Simulation summary

| compound | space group | functional | result |
|---|---|---|---|
| RbInI4 | R3c | r²SCAN shifted to the HSE06 gap + SOC | refractive index at 589 nm (across c) 2.06; refractive index at 589 nm (along c) 2.04 |
| monoclinic Bi1 Sb1 Te4 Tl2 | No. 10 | r²SCAN + SOC | r2SCAN gap with the coupling 0.00 eV |
| monoclinic Cl8 Fe2 K1 Rb1 | No. 12 | r²SCAN+U+rVV10 | computed least direct gap 2.82 eV |
| Ca2PdPt2 | C2/c | r2SCAN meta-GGA | formation energy -0.9 eV per atom |